Simulation summary

- reaction Hf(cyclo[CCHCHCHCH])Cp(NH)Cl* → Hf(cyclo[CCHCHCHCH])(NH)Cl* + (Cp)* on Hf/N-terminated HfN(100): rev-vdW-DF2 hafnium-carbon distance in the activated complex (bond being broken) 2.90 Å, ν‡ (magnitude of the imaginary frequency, fixed slab) 69 1/cm, Bader charge on the adsorbate in the transition state (net) -1.67 e, ZPE difference between transition state and initial state -0.11 eV